## MoSi2 (I4/mmm), free-standing 1.02 nm diameter [001] nanowire, 48 atoms per repeat, as Mo16Si32, 300 K, current along the wire
RPBE on rescaled r²SCAN geometries results
remark: not checked against measurements; the k-mesh may miscount a channel
conductance in the ballistic limit (Fermi energy shifted by -0.2 eV): 8.21 G₀
conductance in the ballistic limit (Fermi energy shifted by -0.1 eV): 5.99 G₀
conductance in the ballistic limit (Fermi energy shifted by +0.1 eV): 3.88 G₀
conductance in the ballistic limit (Fermi energy shifted by +0.2 eV): 3.48 G₀

## Au (Fm-3m, #225), unsupported Ø 1.47 nm nanowire with [111] axial orientation, made, periodic cell of 69 atoms, current parallel to the wire, at 300 K
RPBE on rescaled r²SCAN geometries results
remark: not checked against measurements; the k-mesh may miscount a channel
conductance in the ballistic limit (Fermi energy shifted by -0.2 eV): 13.6 G₀
conductance in the ballistic limit (Fermi energy shifted by -0.1 eV): 12.1 G₀
conductance in the ballistic limit (Fermi energy shifted by +0.1 eV): 10.8 G₀
conductance in the ballistic limit (Fermi energy shifted by +0.2 eV): 12.2 G₀

## Ta (Im-3m, #229), unsupported Ø 1.06 nm nanowire with [100] axial orientation, made, periodic cell of 16 atoms, current parallel to the wire, at 300 K
DFT (r2SCAN) results
remark: not checked against measurements; magnetic here, unlike the bulk, perhaps spuriously; another spin state competes
ballistic Landauer conductance: 12.1 G₀
Sharvin conductance per unit cross section G_Sh/A: 1.07 ×10¹⁵ S/m²
specific ballistic conductance (G/A) divided by its bulk value: 0.605
relative conductivity σ/σ_bulk (constant-τ approximation, same τ for both): 0.549
majority-spin fraction of the ballistic conductance: 67 %

## Ir (Fm-3m), free-standing 1.24 nm diameter [110] nanowire, 23 atoms per repeat, 300 K, current along the wire
PBEsol on rescaled r²SCAN geometries results
remark: not checked against measurements; functionals differ widely on its moments; its moments gain little, and may vanish with more k-points
conductance in the ballistic limit (Fermi energy shifted by -0.2 eV): 25.5 G₀
conductance in the ballistic limit (Fermi energy shifted by -0.1 eV): 25.7 G₀
conductance in the ballistic limit (Fermi energy shifted by +0.1 eV): 26.2 G₀
conductance in the ballistic limit (Fermi energy shifted by +0.2 eV): 25.6 G₀

## TiSi2 (Fddd), free-standing 0.81 nm diameter [010] nanowire, with a the shortest axis and c the longest, 30 atoms per repeat, as Ti10Si20, 300 K, current along the wire
DFT (r2SCAN) results
remark: not checked against measurements; partly reconstructed from the ideal cut; magnetic here, unlike the bulk, perhaps spuriously; functionals differ widely on its moments
conductance in the ballistic limit (Fermi energy shifted by -0.2 eV): 1.68 G₀
conductance in the ballistic limit (Fermi energy shifted by -0.1 eV): 1.63 G₀
conductance in the ballistic limit (Fermi energy shifted by +0.1 eV): 1.66 G₀
conductance in the ballistic limit (Fermi energy shifted by +0.2 eV): 2.19 G₀

## NiAl (Pm-3m, #221), unsupported Ø 1.29 nm nanowire with [100] axial orientation, made, wire stoichiometry Al16Ni16, 32 atoms in the 1D unit cell, temperature 300 K, axial current flow
DFT (r2SCAN) results
remark: not checked against measurements
conductance in the ballistic limit (Fermi energy shifted by -0.2 eV): 16.8 G₀
conductance in the ballistic limit (Fermi energy shifted by -0.1 eV): 16.7 G₀
conductance in the ballistic limit (Fermi energy shifted by +0.1 eV): 13.5 G₀
conductance in the ballistic limit (Fermi energy shifted by +0.2 eV): 13.7 G₀

## NiSi (Pnma), free-standing 0.74 nm diameter [001] nanowire, 20 atoms per repeat, as Ni10Si10, 300 K, current along the wire
PBEsol on rescaled r²SCAN geometries results
remark: not checked against measurements; partly reconstructed from the ideal cut; very sensitive to the Fermi level
ballistic Landauer conductance: 2.92 G₀
Sharvin conductance per unit cross section G_Sh/A: 0.533 ×10¹⁵ S/m²
specific ballistic conductance (G/A) divided by its bulk value: 1.04
relative conductivity σ/σ_bulk (constant-τ approximation, same τ for both): 0.448

## W (Im-3m, #229), unsupported Ø 0.61 nm nanowire with [111] axial orientation, made, periodic cell of 5 atoms, current parallel to the wire, at 300 K
RPBE on rescaled r²SCAN geometries results
remark: not checked against measurements
conductance in the ballistic limit (Fermi energy shifted by -0.2 eV): 6.21 G₀
conductance in the ballistic limit (Fermi energy shifted by -0.1 eV): 6.81 G₀
conductance in the ballistic limit (Fermi energy shifted by +0.1 eV): 6.00 G₀
conductance in the ballistic limit (Fermi energy shifted by +0.2 eV): 5.89 G₀